Computed values

Compound & Symmetry & Case & Theory & ¹⁴N isotropic hyperfine coupling constant [MHz] & ¹⁴N anisotropic hyperfine constant b (A∥ = a + 2b) [MHz] & ¹⁴N nuclear quadrupole coupling constant [MHz] & Local spin population from Voronoi analysis [electrons] \\
\hline
wurtzite AlN & P63mc & Hf on Al's site next to a vacancy of Al, charge -1, spin 1/2, about C1 symmetry, nucleus: N with 4 Al at 1.89 to 1.90 Å, 2.89 Å from the atom with the most spin & PBEsol on HSE06 geometries & 3.29 & 2.16 & -0.07 & 0.040 \\